First-principles data

gaseous RuI4, name: ruthenium tetraiodide | ωB97M-V//ωB97X-D3(BJ) (remark: not checked against measurements) | adiabatic ionization energy 8.59 eV
B solute at the Σ5(001) twist GB in bcc Mo, interstitially segregated, 2.01 solute atoms per square nanometre | DFT-r2SCAN | shortest B-Mo distance 2.17 Å | Bader charge of the B solute -1.09 e | expansion normal to the boundary, relative to the clean one 0.12 Å
amorphous SiO2 with a free OH density of 1.4 nm⁻², etch step (*O)3Si(OH) + HCl(g) → (*O)3SiCl + H2O(g) (HCl replacing OH), scission of the 1.62 Å bond at the Si with starting Si-O bonds of 1.62, 1.64, 1.64 and 1.66 Å, in-plane cell area 1.45 nm² | rev-vdW-DF2//r²SCAN+rVV10 (remark: r2SCAN+rVV10 missed its lab check on barriers; one patch of a glass that a learned potential made; one site of one small amorphous model; other bonds change too; the surface is metastable, as it has a lower form) | activation barrier (from the adsorbed state) 1.12 eV | transition-state energy (relative to the separated reactants) 0.75 eV | reverse barrier (from the adsorbed products) 0.97 eV
gas-phase reaction WOI2 → WOI + I | a collision-limit estimate on CCSD(T)//PBE0-D3(BJ) with Lindemann falloff (remark: not checked against measurements) | log10 of an upper bound on the rate constant in s⁻¹ (300 °C, in 100 Pa of N2) -15.9
dissociation of gaseous CoF2(NH2) into CoF2 and NH2 | CCSD(T)//ωB97X-D3(BJ) (remark: not checked against measurements) | bond dissociation energy at 0 K 1.72 eV
Cl-atom loss on electron ionization of gaseous MnCl(CO)4 (products: Mn(CO)4⁺ + Cl + 2 e⁻) | PBE0-D3(BJ)//ωB97X-D3(BJ) (remark: not checked against measurements; a ground state's spin is unsure) | thermochemical threshold energy at 0 K 10.77 eV
reaction Al(N(CH3)2)2(Cp)* → Al(N(CH3)2)2* + (Cp)* on Al-terminated Al3Ti(110) | harmonic transition-state theory on RPBE//rev-vdW-DF2 (remark: the barrier may be too low, as DFT didn't follow the whole path) | log10 of the forward rate constant in s⁻¹ (200 °C) 9.0 | log10 of the forward rate constant in s⁻¹ (300 °C) 9.7 | log10 of the forward rate constant in s⁻¹ (400 °C) 10.2 | log10 of the backward rate constant in s⁻¹ (300 °C, per site at unit coverages) 2.4 | log10 of the reaction probability per collision from the gas (300 °C) -5.5
decomposition of chemisorbed or physisorbed CH3OH to surface-bound CH2OH and H on Al/Sc-terminated Al3Sc(111) | harmonic transition-state theory on r²SCAN+rVV10//rev-vdW-DF2 (remark: the same calculation in rev-vdW-DF2 missed its lab check on barriers) | log10 of the forward rate constant in s⁻¹ (200 °C) -2.8 | log10 of the forward rate constant in s⁻¹ (300 °C) -0.2 | log10 of the forward rate constant in s⁻¹ (400 °C) 1.7 | log10 of the backward rate constant in s⁻¹ (300 °C, per site at unit coverages) 0.6 | log10 of the reaction probability per collision from the gas (300 °C) -7.7
WSi2 (I4/mmm), Ni diffusion by exchange with a vacancy, W-site species + V_W pair, chemical-potential range cut off by elemental precipitation or spontaneous vacancies, stability against other compounds not imposed | optB86b-vdW on r²SCAN geometries (remark: the same calculation in r2SCAN missed its lab check; may not be converged with the cell's size; an upper bound; diffusion in real samples may be far faster) | activation energy of diffusion with equilibrium vacancies (W-rich) 9.00 eV | activation energy of diffusion with equilibrium vacancies (Si-rich) 8.08 eV
amorphous InGaZnO_x (In/Ga/Zn molar ratio 1/3/2), Zn atom (bonded to 4 O at 1.89 to 2.09 Å), quenched structure 4, no defects | DFT-r2SCAN (remark: such values missed their lab check; a learned potential made the glass) | quadrupole coupling C_Q of ⁶⁷Zn 22.6 MHz | field-gradient asymmetry η 0.53
Al (Fm-3m), (111) cleavage through a layer of substitutional Be on Al sites, beryllium sheet concentration 3.63/nm², equivalent to 1 in every 4 primitive planar cells, neutral supercell, split at an interlayer distance of 2.30 Å | DFT-r2SCAN | traction (at a rigid opening of 2.2 Å) 2.49 GPa
GaN (P63mc), P replacing N at an edge-type threading dislocation with an a-type Burgers vector, Burgers vector 1/3⟨11-20⟩, line along [0001], glide plane (1-100), core structure: 5/7 ring, one defect per 10.4 Å of line | DFT-r2SCAN | distance from P to its nearest atom (in the bulk, charge 0) 2.2 Å | Löwdin charge of P (in the bulk, charge 0) -0.21 e | relaxation volume (in the bulk, charge 0) 14.3 Å³
a-InGaZnO4, O atom (bonded to 2 In and 1 Ga; 3.85 Å from the defect) at interstitial H (charge -1; as a hydroxyl; nearest metals Ga at 2.5 Å, Ga at 2.7 Å, In at 2.8 Å, Ga at 3.2 Å and Zn at 3.2 Å) | LAK on r²SCAN geometries (remark: such values missed their lab check; a learned potential made the glass; it may ionize in a larger cell; metals trap two of the electrons, and in HSE06 such forms are almost never as stable as charge +1; includes a lasting rearrangement of the glass) | quadrupole coupling C_Q of ¹⁷O 4.07 MHz
interface in the body-centred cubic W(110)/CsCl-type RuAl(110) stack, bottom-to-top order, 11:6 surface-cell match, maximum strain 0.9%, 9° twist between close-packed rows of successive crystals | PBEsol with spin–orbit coupling + Landauer transport (remark: the same calculation in r2SCAN missed its lab check on sharp joins of pure metals; an idealized interface) | specific resistance 1.59 fΩ m² | mean electron reflection probability (incident from the lower W) 50.2 % | mean electron reflection probability (incident from the upper RuAl) 71.2 % | Landauer conductance per area 0.3804 ×10¹⁵ S/m²
Al2O3-on-Al0.25Ga0.75N heterostructure with (0001) substrate orientation, Al atom (bonded to 3 O at 1.71 to 2.20 Å and 1 N at 1.90 Å; 2.5 Å from the defect's centre; 1.0 Å into the amorphous Al2O3 from the interface at the N face (000-1) of Al0.25Ga0.75N) at an O vacancy (charge +2; 1.1 Å into the amorphous Al2O3 from the interface at the N face (000-1) of Al0.25Ga0.75N) in a stack | PBEsol ΔSCF on HSE06 geometries (remark: atoms' shifts narrowly missed their lab check; one small model of the interface; the glass has partly ordered; includes a wider rearrangement of the stack; the frozen core made Al's shifts 12% off in test molecules; not converged with the cell's size) | core-level Al 2p binding-energy shift (relative to the same atom without the defect) 1.39 eV | initial-state part of the Al 2p shift (relative to the same atom without the defect) 1.59 eV
gas-phase ion-pair formation e⁻ + SiMe3(OAc) → SiMe3⁺ + OAc⁻ + e⁻ | ωB97M-V//ωB97X-D3(BJ) (remark: not checked against measurements) | thermochemical threshold energy at 0 K 8.23 eV
gas-phase protolysis Ru(EtCp)2 + HI → Ru(EtCp)I + EtCpH, EtCpH: 1-ethylcyclopentadiene | ωB97X-D3(BJ) | activation entropy at 298 K and 1 bar (from separated reactants, singlet path) -147.2 J/(mol K) | zero-point contribution to the activation enthalpy (from separated reactants, singlet path) 12.7 kJ/mol
gaseous Y(SH), name: (sulfanyl)yttrium | binary-encounter-Bethe (BEB) theory on Hartree-Fock orbitals with an ωB97M-V threshold (remark: not checked against measurements; Hartree-Fock's electronic state may differ from DFT's) | total electron-impact ionization cross section at 8 eV 1.20 Å² | total electron-impact ionization cross section at 10 eV 2.50 Å² | total electron-impact ionization cross section at 12 eV 3.95 Å² | total electron-impact ionization cross section at 15 eV 5.84 Å² | total electron-impact ionization cross section at 20 eV 8.06 Å² | total electron-impact ionization cross section at 30 eV 10.0 Å²
[Ta(O2)(OH)4(H2O)]− in water, distorted pentagonal bipyramidal, singlet, ligand bound by 2 O; ligand, in any protonation state: peroxide | B3LYP-D4/C-PCM with no outer waters | highest harmonic wavenumber 3830 cm-1
gaseous GaH2(SMe), name: dihydrido(methanethiolato)gallium | ωB97M-V//ωB97X-D3(BJ) | S 3p share of the orbital emptied by vertical ionization 83 % | Ga 4p share of the orbital emptied by vertical ionization 8 % | H 1s share of the orbital emptied by vertical ionization 5 % | root-mean-square radius of the orbital emptied by vertical ionization 1.5 Å
a free-standing (101) film of 8 cation layers cut from polar orthorhombic (Pca21) ZrO2, polar axis c, with 3 H2O taken up on each face and 1 × (H⁺ taken off on the positive face and H⁺ added on the negative face) per 37 Å² cell | r²SCAN+rVV10 (remark: not checked against measurements) | mean bond length of O bound to 3 cations (at the polarization's negative face) 2.13 Å | mean Bader charge of O bound to 3 cations (at the polarization's negative face) -1.32 e | mean bond length of OH bound to 1 cation (at the polarization's negative face) 2.22 Å | mean Bader charge of OH bound to 1 cation (at the polarization's negative face) -0.70 e | mean bond length of OH bound to 2 cations (at the polarization's negative face) 2.22 Å | mean Bader charge of OH bound to 2 cations (at the polarization's negative face) -0.71 e
isolated Nb adatom on Ru(0001) | RPBE (remark: the same calculation in r2SCAN+rVV10 missed its lab check on barriers) | hopping diffusion barrier in the easiest direction 0.479 eV
(2×1)-reconstructed Si(100) surface with each dimer atom capped by a single H, loss peak (mostly the Si-H stretch of SiH bonded to three Si) in the infrared difference spectrum (after less before, reacting groups only, field normal to the surface, 20 cm-1 line width) of the step Si-H* + Hf(NEtMe)4 → Si-Hf(NEtMe)3* + HNEtMe, simulation cell of 1.2 nm² | r²SCAN+rVV10 (remark: not checked against measurements; this method's intensities are noisy on Si and Ge, and weak ones by twofold or more; the product may have lower forms) | infrared intensity lost (per cell, as that of one line of the same height) 53 km/mol
amorphous In-Ga-O with In:Ga = 1:5, O atom (neighbours Ga at 1.84 Å (which has 4 O), Ga at 1.85 Å (4 O), Ga at 1.96 Å (5 O); H at 2.12 Å; 2.12 Å from the defect) at interstitial H (charge 0; as unbonded H; nearest metals Ga at 2.2 Å, Ga at 2.9 Å, Ga at 3.0 Å, Ga at 3.1 Å and Ga at 3.1 Å) | DFT-r2SCAN (remark: a learned potential made the glass; this form is never the stable one in HSE06) | net s spin on the atom (in its PAW sphere) 0.006 electrons | net p spin on the atom (in its PAW sphere) 0.078 electrons